Computed values

| compound | case | method | remark | gas-phase electronic energy component of the Gibbs free energy of activation at 25 °C [kJ/mol] | implicit solvation term in ΔG‡ (25 °C) [kJ/mol] | ZPE contribution to ΔG‡ at 25 °C [kJ/mol] | finite-temperature enthalpy correction to the Gibbs free energy barrier (without ZPVE) at 25 °C [kJ/mol] | activation entropy term −TΔS‡ at 25 °C [kJ/mol] |
|---|---|---|---|---|---|---|---|---|
| Ga-P bond oxidation in an aqueous medium with H2O2 as the oxidizing agent (GaP represented by a Ga(OH)2(H2O)-PH2 cluster) | 1 M etchant, +4 explicit H2O, multi-step oxidation | ωB97M-V/SMD//B3LYP-D4 | this method missed its lab check; probably too high, as this functional overestimates saddles with a long O-O bond; the metal has fewer neighbors than in many solids, so may react far more easily than its film; the metal may hold too few waters; ωB97M-V's barriers on metals are below measured ones | 153.8 | -24.2 | -19.0 | 6.3 | -15.7 |
| the aqueous cleavage of the Si-H bond of Si(OSiH3)(SiH3)2-H (a cluster model of silicon's native oxide) by F⁻ with NH4⁺ | 3 further explicit waters, etchant at 1 mol/L, its parts already together, associative path | ωB97M-V/SMD//B3LYP-D4 | this method missed its lab check | 20.0 | 10.1 | -7.5 | 1.5 | 50.9 |